Calculated properties

Ba2UZnO6 (Fm-3m), +4.5% biaxial strain in the (001) plane
functional: PBEsol
remark: doubtful: two programs disagree under PBEsol
static dielectric constant κ: 85.4

SnAl2ZnN4 (I-42m, no. 121)
functional: LDA
average volume per atom: 11.5 A^3/atom

SbSO (I4/mmm), at 6 GPa
functional: r2SCAN
lattice parameter along the a axis: 3.760 angstrom
c lattice constant: 13.81 angstrom
ρ: 5.777 g cm⁻³
average nearest-neighbour interatomic distance: 2.172 angstrom
minimum first-shell coordination distance d_min of Sb: 2.247 angstrom
distance from Sb to its farthest first-shell neighbor: 2.247 angstrom

GaInS3 (P6_1, no. 169)
functional: r2SCAN
effective mass of electrons: 0.25 m_e

Al4CuIr3 (Pmmm, no. 47)
functional: vdW-DF-cx
density of states within about 0.2 eV of the Fermi energy: 0.377 states/eV per atom

ordered Ta1.5Nb0.5Ru (P-1, no. 2)
functional: r²SCAN+SOC
remark: doubtful: the cells may differ in a second way, such as a distortion that only some of them made, so their differences needn't come from the stated change
density of states within about 0.4 eV of the Fermi energy: 0.704 states/eV per atom

BaMgAl3 (I-4m2)
functional: SevenNet-0 (machine-learned potential)
average volume per atom: 25.5 A^3/atom

Zn4Hg3Se3Te4 (R3m), -1% biaxial strain in the (0001) plane
functional: SevenNet-0 (machine-learned potential)
average volume per atom: 29.4 A^3/atom

MnMgGe (P4/nmm, no. 129)
functional: r2SCAN
remark: doubtful
lowest zone-centre optic mode frequency (negative when imaginary): 125.5 cm⁻¹

Al4AgMgBa2 (C2/m, no. 12), -0.8% uniaxial strain along [010]
functional: PET-OMat-S (machine-learned potential)
strain energy per atom: 0.313 meV/atom
longitudinal stress in uniaxial tension (+) or compression (−): -0.424 GPa

PdSn (P6/mmm)
functional: vdW-DF-cx
remark: doubtful: it includes the strain energy of another functional's geometry
formation energy from the elements: -0.43 eV atom⁻¹

NpSbTe (P4/nmm)
functional: r2SCAN
formation energy from the elements: -1.11 eV atom⁻¹

Ga2CuTe4 (Aem2, no. 39)
functional: TM
remark: doubtful: it includes the strain energy of another functional's geometry
formation energy from the elements: -0.18 eV atom⁻¹

CoRh (Pm-3m, no. 221)
functional: r2SCAN
density of states within about 0.2 eV of the Fermi energy: 0.655 states/eV per atom
mean carrier speed at the Fermi energy: 5.326 10⁵ m/s
spin polarization ratio near the Fermi energy: -76.04 %
largest atomic spin magnetic moment: 2.248 μ_B

orthorhombic perovskite yttrium scandate, -3% uniaxial strain along [001]
functional: r2SCAN
lattice parameter along the a axis: 5.764 angstrom
unit-cell parameter b: 8.021 angstrom
c lattice constant: 5.267 angstrom
ρ: 4.961 g cm⁻³
average nearest-neighbour interatomic distance: 2.110 angstrom
minimum first-shell coordination distance d_min of Sc: 2.068 angstrom
experiment: unstrained YScO3 (perovskite, Pnma): density 4.931 g/cm³ (from unit-cell volume)

LuSeO3F (P-1, no. 2), -1% biaxial strain in the (001) plane
functional: r2SCAN
remark: doubtful
effective mass of electrons: 1.88 m_e